Simulation summary

| compound | space group | system | method | remark | isotropic hyperfine parameter a for ²⁷Al [MHz] | ²⁷Al anisotropic hyperfine constant b (A∥ = a + 2b) [MHz] |
|---|---|---|---|---|---|---|
| wurtzite aluminium nitride | P6₃mc, #186 | carbon–magnesium defect pair (C_N–Mg_Al), charge +1, spin 1/2, about C1 symmetry, nucleus: Al with 4 N at 1.87 to 1.99 Å, 3.0 Å from the atom with the most spin | HSE06 | this charge is never the stable one; the isotropic part lacks core polarization | 24.7 | 2.63 |
| sapphire (aluminium oxide) | - | gallium–copper defect pair (Ga_Al–Cuᵢ), charge +3, spin 1, about C1 symmetry, nucleus: Al with 6 O at 1.80 to 1.99 Å and 1 Cu at 2.28 Å, 2.28 Å from the atom with the most spin | PBEsol on HSE06 geometries | the isotropic part lacks core polarization | -4.76 | 0.64 |